compound  space group  functional  remark  effective mass enhancement
TiHf2  Cmmm  PBEsol+DMFT  doubtful: differences from other cells or methods may come from unequal k-meshes, smearings or other settings  1.154